Calculated properties

Within DD-RSH-CAM, an I atom occupying a S lattice site in galena (PbS) is found to have a shortest I–Pb separation, defect charge +1 of 3.21 Å and a displacement of I from the lattice site in charge state +1 of 0.01 Å.